First-principles data

HSE06 (relaxed in HSE06) predicts that the N-for-O substitution in amorphous In-Ga oxide with 1 In to every 2 Ga (at an O site with original bond lengths of 1.94 and 1.97 Å (Ga–O) and 2.19 Å (In–O)) (remark: a learned potential made the glass; not checked against measurements, and a related check on crystals missed; one site in one model) has a reaction energy ΔE for V_O (charge 0) + ½N<sub>2</sub> → filled site (charge -1) with E<sub>F</sub> at the conduction band minimum (negative if favourable) of 0.19 eV and a reaction energy ΔE for V_O (charge +2) + ½N<sub>2</sub> → filled site (charge -1) with E<sub>F</sub> at the conduction band minimum (negative if favourable) of 0.87 eV.
r²SCAN-D4//ωB97X-D3(BJ) gives the gas-phase reaction Si(CH3)3(N(CH3)2) + SiH(OSiH3)3 → SiH(CH3)3 + Si(OSiH3)3(N(CH3)2) (second reactant: a molecular model of a hydride; surface modeled: silica) (remark: not checked against measurements) a molar reaction enthalpy Δ<sub>r</sub>H at T = 298 K of -22.6 kJ/mol.
r2SCAN gives a Ge substitutional on Si in alpha-quartz silica (space group P3<sub>2</sub>21) (total magnetic moment 0 μB for q = 0 and 1 μB for q = -1) (remark: the same atoms are lower as another defect; one vibration describes it poorly; from an extrapolated curve; such values missed their lab check) a HR factor, q = -1, starting at the q = 0 geometry of 76.
r²SCAN-D4/SMD//B3LYP-D4 with 12 explicit outer waters predicts that the aqueous equilibrium [NbO(OH)4(H2O)]⁻ + C3H4O4 ⇌ [NbO(C3H2O4)(OH)2(H2O)]⁻ + 2 H2O (ligand, in any protonation state: malonate) (remark: not checked against measurements, and ωB97M-V/SMD's mean absolute error on binding constants is 1.8 log units) has a logarithm of the equilibrium constant (log_10 K) at 25 °C of 8.9.
B2GP-PLYP-D3(BJ)//ωB97X-D3(BJ) predicts that the gas-phase dissociative ionization e⁻ + TiCl4(NH3) → TiCl4 + NH3⁺ + 2 e⁻ (remark: not checked against measurements) has a thermodynamic threshold energy at 0 K of 10.70 eV.
r2SCAN predicts that an O atom (bonded to 4 In; 3.25 Å from the defect) at interstitial H (charge +1; as a hydroxyl; nearest metals In at 2.6 Å, In at 2.6 Å, In at 3.0 Å, In at 3.1 Å and In at 3.2 Å) in amorphous 10:1:1 indium-gallium-zinc oxide (remark: not checked against measurements; a learned potential made the glass; includes a lasting rearrangement of the glass; without the cell's charged background, about 0.2 eV higher per unit of positive charge; with the core hole its sign may differ) has an initial-state contribution to the O 1s binding energy shift from the average over O atoms in the defect-free film of 0.09 eV and an initial-state contribution to the O 1s binding energy shift, referenced to the same atom with no defect present of 0.24 eV.
DD-PBE0 gives one N atom replacing one O atom in amorphous In-Ga-Zn oxide (In:Ga:Zn atomic ratio 3:1:1) (O site, originally CN = 3 with r(O–In) = 2.06, 2.06, 2.17 Å) (remark: a learned potential made the glass; not checked against measurements, and a related check on crystals missed; one site in one model) a reaction energy ΔE for V_O (charge 0) + ½N<sub>2</sub> → filled site (charge -1) with E<sub>F</sub> at the conduction band minimum (negative if favourable) of 0.93 eV and a reaction energy ΔE for V_O (charge +2) + ½N<sub>2</sub> → filled site (charge -1) with E<sub>F</sub> at the conduction band minimum (negative if favourable) of -0.29 eV.
r²SCAN ΔSCF on HSE06 geometries gives an O atom (bonded to 3 Hf at 2.00 to 2.13 Å; 4.0 Å into the amorphous HfO2 from the SiO2/HfO2 interface nearest the channel's upper face) in a stack of HfO2/SiO2 on Si(001) (model 2) (remark: atoms' shifts narrowly missed their lab check; one small model of the interface; includes this model's interface dipole) an O 1s CLS (ref. mean BE inside a-SiO<sub>2</sub> on the upper channel surface) of -1.48 eV.
PBEsol predicts that monoclinic (P21/c) Hf<sub>0.5</sub>Zr<sub>0.5</sub>O<sub>2</sub> where Al and Si occupy 6.25% and 3.12% of the cation sites and compensating vacancies occupy 1.56% of the O sites (relaxed lattice parameters and positions (zero stress), one Zr<sub>15</sub>Hf<sub>14</sub>Al<sub>2</sub>SiO<sub>63</sub> SQS, no configurational averaging) (remark: not checked against measurements; the polar phase is strongly distorted) has a relative energy with respect to the ferroelectric Pca2_1 phase of -39.4 meV per formula unit.
B3LYP-D4/C-PCM with no outer waters gives [Pb(C<sub>2</sub>H<sub>4</sub>NO<sub>2</sub>)(H<sub>2</sub>O)<sub>3</sub>]⁺ in aqueous solution (roughly square pyramidal, singlet, ligand bound by 1 amine N and 1 carboxyl O; ligand, in any protonation state: glycinate) an O–H bond length for the most positively charged H of 0.971 angstrom, a zero point energy E<sub>ZP</sub> of 367.6 kJ/mol and a CN of Pb of 5.
HSE06 on r²SCAN geometries gives Si on Ge's site at the 30° Shockley partial in Ge (space group Fd-3m) (Burgers vector 1/6⟨112⟩, line along ⟨110⟩, glide plane (111), core structure: glide set, with its core atoms paired along the line, one defect per 16.1 Å of line) (remark: the same calculation in r2SCAN missed its lab check in Si; an electronic state is unsure) a segregation energy to the dislocation with E<sub>F</sub> at VBM + 0.11 eV, sign chosen so that positive means attraction of 0.06 eV and a segregation energy to the dislocation with E<sub>F</sub> at VBM + 0.61 eV, sign chosen so that positive means attraction of 0.06 eV.
r2SCAN gives a freestanding [100]-oriented nanowire, 1.69 nm in diameter, of molybdenum (Mo) (space group Im-3m) (periodic cell containing 45 atoms) (remark: this method missed its lab check on elements' work functions) a WF of 4.06 eV.
r2SCAN gives a complex of a N substitutional on O and an O vacancy defect in hafnium silicate (HfSiO<sub>4</sub>) (space group I4<sub>1</sub>/amd) (defect charge of +1) (remark: such values missed their lab check, which had only other elements; the frozen core may make Hf's shifts 10 to 20% too large) an initial-state chemical shift of the hafnium 4f binding energy for one atom 1.9 Å from the centre of the defect, referenced to the perfect lattice of 0.04 eV, an initial-state chemical shift of the hafnium 4f binding energy for one atom 3.3 Å from the centre of the defect, referenced to the perfect lattice of -0.17 eV and an initial-state chemical shift of the hafnium 4f binding energy for one atom 3.5 Å from the centre of the defect, referenced to the perfect lattice of 0.59 eV.
scalar-relativistic LDA predicts that the Li + V system (two neutral atoms in free space) (lowest electronic state found, head-on collision, vs. center-of-mass energy) (remark: not checked against measurements) has a closest-approach distance at 1000 eV of 0.2551 angstrom and a closest-approach distance at 3000 eV of 0.1414 angstrom.
RPBE//rev-vdW-DF2 predicts that the reaction CNH* → NH* + C* on Al-terminated γ-TiAl(110) has an energy barrier for the surface reaction from the adsorbed initial state of 0.75 eV.
PBE0-D3(BJ)//ωB97X-D3(BJ) predicts that the gas-phase dissociative ionization e⁻ + ZrF4(py) → ZrF4 + pyridine⁺ + 2 e⁻ (py: pyridine) (remark: not checked against measurements) has a thermodynamic threshold energy at 0 K of 9.96 eV.